At the r2SCAN level, orthorhombic Mg2CoNiAs2 (No. 72) shows an average atomic basin volume of magnesium from Bader analysis of 6.0 Å3, an average atomic basin volume of cobalt from Bader analysis of 13.2 Å3, an average atomic basin volume of nickel from Bader analysis of 13.7 Å3 and an average atomic basin volume of arsenic from Bader analysis of 26.9 Å3.

According to r2SCAN, cubic YMg3 (No. 221) has a D(E_F) of 0.94 per eV per atom.

At the r2SCAN+rVV10 level, La8SiAs5 (I-4) (remark: metallic, and in good metals electrons carry most of the heat) shows a Pugh's ratio B/G of 2.01, a longitudinal acoustic velocity of 4.12 km/s, a shear-wave speed c_s of 2.25 km/s, a mean sound velocity v_m of 2.51 km/s, a Debye characteristic temperature of 247 K and an amorphous limit of the lattice thermal conductivity of 0.52 W/m-K.

At the r2SCAN+SOC level, orthorhombic K2HgSn (No. 63) shows a spin-splitting energy ΔE (VB) of 0.00 meV, a k-linear spin-splitting coefficient of the valence band of 0.00 eV Å, a magnitude of the conduction-band spin splitting of 0.00 meV and a conduction-band spin-splitting constant α of 0.00 eV Å.

According to r2SCAN, tetragonal Ba2Au3ZnIn4 (No. 115) has an average atomic basin volume of barium from Bader analysis of 27.6 Å3, an average atomic basin volume of gold from Bader analysis of 29.9 Å3, an average atomic basin volume of zinc from Bader analysis of 21.1 Å3 and an average atomic basin volume of indium from Bader analysis of 23.9 Å3.

According to r2SCAN, trigonal LiBaRh2As2 (No. 164) has a V/N of 20 Å3/atom.

According to r2SCAN, tetragonal Y2Pt4Ga3Sn (No. 115) has a mean Bader effective charge Q_B of Y of 1.85 e, a mean Bader effective charge Q_B of Pt of -1.34 e, a mean Bader effective charge Q_B of Ga of 0.40 e and a mean Bader effective charge Q_B of Sn of 0.48 e.

At the r2SCAN+rVV10 level, monoclinic C12H12Cu2N8 (No. 14) shows a valence band DOS mass of 12 mₑ, an effective valence band density of states (300 K) of 1.1e+21 cm⁻³ and an energy separation between the two highest valence bands of 0.00 eV.

Experimentally, Ca3MgSi2O8 (P21/c) has a density of 3.33 g/cm³ (merwinite). At the r2SCAN level, merwinite (tricalcium magnesium disilicate) shows a shear modulus of elasticity of 55.7 GPa, an elastic modulus (E) of 143 GPa, a Poisson's coefficient ν of 0.28, a density of 3.33 g/cm^3, a K of 107 GPa and a universal elastic anisotropy index of 1.3.

At the r2SCAN level, tetragonal ScMgSn (No. 129) shows a theoretical band gap of 0.0 eV.

At the r2SCAN level, orthorhombic Cu2SnSeS2 (No. 36) shows a Pugh's ratio B/G of 2.53, a longitudinal acoustic velocity of 4.55 km/s, a shear-wave speed c_s of 2.31 km/s, a mean sound velocity v_m of 2.59 km/s, a Debye characteristic temperature of 279 K and an amorphous limit of the lattice thermal conductivity of 0.67 W/m-K.

At the r2SCAN level, cubic Sr12Au6In (No. 204) shows a single-crystal elastic constant C11 of 39.1 GPa, a single-crystal elastic constant C12 of 12.7 GPa and a single-crystal elastic constant C44 of 5.5 GPa.